Within ωB97M-V//r2SCAN+rVV10, the etch step *Al + *OH + HF(g) → *Al-F + H2O(g) (HF turning OH into H2O; once the site has reacted with 1 HF) on bare (0001) face of alpha-phase Al₂O₃ (1.37 nm² slab cell) (remark: not checked against measurements; a barrierless path may exist; a better way to the gas may need less; a higher saddle may lie on the way; a lower path may exist; a surface atom is also pulled from its site; the saddle covers only a later part of the step) is found to have an overall barrier including desorption (largest rise from any state to a later one) of 2.50 eV.
Within RPBE//rev-vdW-DF2, CH₃CH(CH₃)CH₂CH(CH₃)CH₃* → CH₃CH(CH₃)CH₂C(CH₃)CH₃* + H* on Ru(0001) (remark: the reactant is unbound in this method, so this means little) is found to have an E_a from the adsorbed reactant of 1.28 eV.